Calculated properties

formula  symmetry  method  result
Al1 Ga3 N2 P1 Sb1  Cm, No. 8  r²SCAN  density 5.154 g/cm³; mean distance to the nearest neighbour 2.095 Å; lattice constant a 7.484 Å; lattice constant b 6.678 Å; lattice constant c 5.375 Å; β of the conventional cell 90.22 °
Cu1 Hf3 N4  Pm-3m, No. 221  r²SCAN  density 12.23 g/cm³; mean distance to the nearest neighbour 2.232 Å; lattice constant a 4.463 Å; mean distance from the Cu site to its 6 nearest neighbours 2.232 Å
ordered In0.5Ga0.5Te  Cm, No. 8  rev-vdW-DF2  density 6.060 g/cm³; mean distance to the nearest neighbour 2.719 Å; lattice constant a 11.75 Å; lattice constant b 4.323 Å; lattice constant c 5.000 Å; β of the conventional cell 108.4 °
Ga1 Ge1 Ru2  Fm-3m, No. 225  r²SCAN  density 10.61 g/cm³; mean distance to the nearest neighbour 2.597 Å; lattice constant a 5.997 Å; mean distance from the Ru site to its 8 nearest neighbours 2.597 Å
ordered Mg0.2Cd0.8Se0.2S0.8  I-4, No. 82  HSE06  density 4.430 g/cm³; mean distance to the nearest neighbour 2.514 Å; lattice constant a 9.310 Å; lattice constant c 5.891 Å; mean distance from S to its 4 nearest neighbours 2.529 Å; mean distance from Se to its 4 nearest neighbours 2.645 Å
As1 Bi1 Cd1 Sn1  I212121, No. 24  r²SCAN  density 6.505 g/cm³; mean distance to the nearest neighbour 2.730 Å; lattice constant a 6.289 Å; lattice constant b 6.509 Å; lattice constant c 12.85 Å; mean distance from Bi to its 4 nearest neighbours 2.896 Å
Au1 Ca1 Hg3  I4mm, No. 107  r²SCAN  density 11.22 g/cm³; mean distance to the nearest neighbour 2.883 Å; lattice constant a 4.285 Å; lattice constant c 13.52 Å; mean distance from the Hg site to its first shell of neighbours 2.976 Å
ordered In0.25Al0.75Te0.25Se0.75  Cm, No. 8  r²SCAN+D3(BJ)  density 4.199 g/cm³; mean distance to the nearest neighbour 2.500 Å; lattice constant a 17.20 Å; lattice constant b 3.875 Å; lattice constant c 6.708 Å; β of the conventional cell 97.69 °
Ca2AsP3N8  P1  r²SCAN  density 3.512 g/cm³; mean distance to the nearest neighbour 1.745 Å; lattice constant a 5.463 Å; lattice constant b 5.487 Å; lattice constant c 6.751 Å; mean distance from P to its 4 nearest neighbours 1.643 Å
In2 Mn1 S2 Se2  P1, No. 1  HSE06  density 4.411 g/cm³; mean distance to the nearest neighbour 2.492 Å; lattice constant a 5.748 Å; lattice constant b 5.795 Å; lattice constant c 6.981 Å; mean distance from the In site to its 4 nearest neighbours 2.538 Å
Sc2CSe  P63/mmc  r²SCAN  density 4.587 g/cm³; mean distance to the nearest neighbour 2.457 Å; lattice constant a 3.508 Å; lattice constant c 12.29 Å; mean distance from the Sc site to its 3 nearest neighbours 2.358 Å
Ni2 Sb1 Zr1  P63/mmc, No. 194  r²SCAN  density 8.679 g/cm³; mean distance to the nearest neighbour 2.597 Å; lattice constant a 4.196 Å; lattice constant c 8.292 Å; mean distance from the Sb site to its 6 nearest neighbours 2.550 Å